First-principles data

r²SCAN on r²SCAN+rVV10 geometries gives a surface Mo atom (bonded to 10 Mo, and to N of the adsorbate; 0.1 Å above the adsorbate-free surface's top heavy atom; one of 4 alike) beside the adsorbed product of the step N2H4 → NH2* + NH2* (N2H4 dissociates at its N-N bond) on clean (110) surface of molybdenum (θ = 0.89 nm⁻²) (remark: the product may have lower forms) a Bader charge of Mo (ground state) of 0.27 e, a Bader charge of Mo (with the core hole, counting its charge) of -0.17 e and a range of the initial-state Mo 3d5/2 shifts over the like atoms (highest less lowest) of 0.08 eV.